At the PBE level, double perovskite InNaCs2F6 shows a calculated band gap of 5.5 eV.